Calculated properties

Formula	Symmetry	Case	Functional	Remark	⁷⁵As A-tensor principal value closest to zero [MHz]	Arsenic-75 hyperfine tensor eigenvalue with the middle absolute value [MHz]	Largest-magnitude principal value of the ⁷⁵As hyperfine tensor [MHz]
GaAs (gallium monoarsenide)	-	complex formed by a Si substitutional on As and Ga on the As site (Si_As–Ga_As), charge 0, spin 1/2, about C1 symmetry, nucleus: As with 4 Ga at 2.45 to 2.47 Å, 4.04 Å from the atom with the most spin	HSE06	sensitive to the k-mesh; the isotropic part lacks core polarization; in a test radical the isotropic part was over 25% off the all-electron value	7.89	9.75	78.2
4H-carborundum	P63mc	complex formed by a Cl substitutional on C and an As substitutional on Si (Cl_C–As_Si), 4H polytype, charge +1, spin 1/2, on the hexagonal site of C and the hexagonal site of Si, about Cs symmetry, nucleus: As with 3 C at 1.91 Å and 3 Si at 2.51 Å, part of the defect, 4.23 Å from the atom with the most spin	HSE06	rough, as it's sensitive to the k-mesh; the isotropic part lacks core polarization; in a test radical the isotropic part was over 25% off the all-electron value	8.05	8.10	8.43